Computed values

[rev-vdW-DF2] step in which adsorbed RuCl₄ and adsorbed Al react to give adsorbed RuCl₃ and adsorbed AlCl on Ru(0001) (remark: this method puts whole depositions too far uphill): reaction energy for separately adsorbed reactants and products = -0.17 eV